Computed values

With DFT (r2SCAN), we obtain for the (11-20) surface of Mg2Cd3S4Se in R3m (8.2 Å film) a surface energy γ of 0.50 J/m2.
Calculations on a (110)-oriented surface of Hf-Mn-Ru compound Hf5Mn4Ru in P4/mmm (d_slab = 6.7 Å) with hybrid DFT (HSE06) (remark: doubtful: it includes the strain energy of another functional's geometry) yield a surface energy γ of 1.78 J/m2.
Calculations on a (110)-oriented surface of W-Cr compound WCr4 in I4/m (d_slab = 4.6 Å) with DFT (r2SCAN) yield a surface energy γ of 3.76 J/m2.
With EAM (force field), we obtain for the (10-10) surface of WCo4Al in P-3m1 (12.0 Å film) a surface energy γ of 2.05 J/m2.
Calculations on a (0001)-oriented surface of Sc2Te3 (scandium(III) telluride) in R-3c (d_slab = 9.9 Å) with PET-OMat-S (machine-learned potential) yield a surface energy γ of -0.01 J/m2.
Calculations on a (100)-oriented surface of NaAuI3 (sodium gold iodide) in C2/m (d_slab = 11.0 Å) with mBEEF (remark: doubtful: it includes the strain energy of another functional's geometry) yield a surface energy γ of 0.04 J/m2.
Calculations on a (10-10)-oriented surface of Nb-Mo-Co compound NbMoCo4 in P-3m1 (d_slab = 4.0 Å) with HSEsol (remark: doubtful: it includes the strain energy of another functional's geometry) yield a surface energy γ of 2.82 J/m2.
With DFT-PBEsol, we obtain for a (010)-oriented surface of Ba2InPbP (barium indium lead phosphide) in P2_1/m (d_slab = 4.7 Å) a surface energy γ of 0.47 J/m2.
With DFT (r2SCAN), we obtain for a (10-10)-oriented surface of TaWN (tantalum tungsten nitride) in P31m (d_slab = 4.5 Å) a surface energy γ of 2.67 J/m2.
With DFT-PBEsol, we obtain for a (110)-oriented surface of BaSrSi (barium strontium silicide) in F-43m (d_slab = 10.9 Å) a surface energy γ of 0.53 J/m2.
Calculations on a (110)-oriented surface of Ca-Cu-Bi compound CaCuBi in F-43m (d_slab = 4.7 Å) with hybrid DFT (HSE06) (remark: doubtful: it includes the strain energy of another functional's geometry) yield a surface energy γ of 0.69 J/m2.
Calculations on the (11-20) surface of CsLaSTe in R3m (6.7 Å film) with DFT (r2SCAN) yield a surface energy γ of 0.50 J/m2.
With hybrid DFT (HSE06), we obtain for the (110) surface of LiCu2Si in Fm-3m (8.0 Å film) (remark: doubtful: it includes the strain energy of another functional's geometry) a surface energy γ of 1.11 J/m2.
With DFT-PBEsol, we obtain for the (0001) surface of Ca2RuZn6 in P-3m1 (17.4 Å film) a surface energy γ of 0.93 J/m2.
Calculations on a (100)-oriented surface of Sc-In-Al compound Sc5In2Al in I4/mmm (d_slab = 4.5 Å) with DFT (r2SCAN) yield a surface energy γ of 1.05 J/m2.
With GAM, we obtain for CoSr3C3N3(0001) in P6_3/m (d_slab = 8.0 Å) (remark: doubtful: it includes the strain energy of another functional's geometry) a surface energy γ of 0.59 J/m2.
Calculations on the (010) surface of Al5As3Sb2 in Imm2 (10.4 Å film) with PBEsol+D3 (remark: doubtful: it includes the strain energy of another functional's geometry) yield a surface energy γ of 0.81 J/m2.
With HISS, we obtain for a (100)-oriented surface of Nb-Cu-Al compound NbCuAl in I4mm (d_slab = 4.3 Å) (remark: doubtful: it includes the strain energy of another functional's geometry) a surface energy γ of 2.26 J/m2.
Calculations on the (110) surface of Zr5Rh4Cu in P4/mmm (4.6 Å film) with hybrid DFT (HSE06) (remark: doubtful: it includes the strain energy of another functional's geometry) yield a surface energy γ of 1.48 J/m2.
Calculations on a (0001)-oriented surface of Ir-Co-Al compound Ir2CoAl4 in R-3m (d_slab = 13.3 Å) with optB86b-vdW (remark: doubtful: it includes the strain energy of another functional's geometry) yield a surface energy γ of 1.73 J/m2.
With DFT (r2SCAN), we obtain for a (001)-oriented surface of Ir-Co compound IrCo in I4_1/amd (d_slab = 9.3 Å) (remark: doubtful: it includes the strain energy of another functional's geometry) a surface energy γ of 2.84 J/m2.
Calculations on the (100) surface of WPt2Ni in I4/mmm (5.7 Å film) with DFT (LDA) (remark: doubtful: it includes the strain energy of another functional's geometry) yield a surface energy γ of 3.40 J/m2.
Calculations on a (010)-oriented surface of Ba2IrO3 (barium iridium oxide) in Immm (d_slab = 8.0 Å) with SevenNet-0 (machine-learned potential) yield a surface energy γ of 0.74 J/m2.
Calculations on a (010)-oriented surface of Sr-Zn-Sn compound Sr3Zn2Sn2 in Immm (d_slab = 12.0 Å) with PET-OMat-S (machine-learned potential) yield a surface energy γ of 0.58 J/m2.
Calculations on the (010) surface of Ba2Ag in Pnma (4.8 Å film) with PET-MAD-S 1.6 (machine-learned potential) yield a surface energy γ of 0.43 J/m2.
With TM, we obtain for SnGeO4(110) in I4_1md (d_slab = 9.2 Å) (remark: doubtful: it includes the strain energy of another functional's geometry) a surface energy γ of 1.22 J/m2.
With N12, we obtain for a (010)-oriented surface of PbCd2ZnSe4 (lead cadmium zinc selenide) in Cm (d_slab = 6.4 Å) (remark: doubtful: it includes the strain energy of another functional's geometry) a surface energy γ of 0.12 J/m2.
Calculations on a (110)-oriented surface of CaRhN (calcium rhodium nitride) in P4/mmm (d_slab = 12.6 Å) with BLYP (remark: doubtful: it includes the strain energy of another functional's geometry) yield a surface energy γ of 0.60 J/m2.
Calculations on a (110)-oriented surface of Sc-Rh-In compound Sc4Rh5In in P4/mmm (d_slab = 6.8 Å) with DFT-PBEsol yield a surface energy γ of 1.74 J/m2.
With WC, we obtain for WC-type ruthenium monoboride(11-20) (d_slab = 7.1 Å) (remark: doubtful: it includes the strain energy of another functional's geometry) a surface energy γ of 3.36 J/m2.
Calculations on the (100) surface of YRh2Sn in I4/mmm (11.1 Å film) with hybrid DFT (HSE06) (remark: doubtful: it includes the strain energy of another functional's geometry) yield a surface energy γ of 1.26 J/m2.
Calculations on the (010) surface of Mn6Ga5Al in Cmmm (5.7 Å film) with DFT-PBEsol yield a surface energy γ of 1.79 J/m2.